Calculated properties

compound; space group; system; functional; near-Fermi-level density of states (DOS, window half-width ≈ 0.2 eV) [states/eV per atom]; Fermi velocity averaged over the Fermi surface [10⁵ m/s]
cubic CuAl2 (copper dialuminide); Fm-3m, No. 225; on the lattice of PtAl2; LDA; 0.314; 10.84